Simulation summary

r2SCAN+rVV10 gives Pu2ThNa3Se6 [C2/m] a selenium 4p occupation number per atom of 4.7 and an occupied Se 4p band center relative to the Fermi level of -3.73 eV.